DFT results

Q: What does HSE06 + SOC give for hole transport in Cs2AgSbCl6 double perovskite?
A: The Seebeck coefficient at 600 K (doping 1e+18 per cm³) is 608 μV/K, the Seebeck coefficient at 600 K (doping 1e+19 per cm³) is 411 μV/K, the Seebeck coefficient at 600 K (doping 1e+20 per cm³) is 221 μV/K and the Seebeck coefficient at 600 K (doping 1e+21 per cm³) is 58 μV/K.

Task: estimate the r2SCAN result for the inner-shell 2p electrons of Cu atoms in γ-TiCu (reference: copper, in space group 225).
Answer: binding energy from the Fermi level 933.26 eV, binding energy shift 0.56 eV, initial state part of the shift 0.74 eV and screening part of the shift -0.18 eV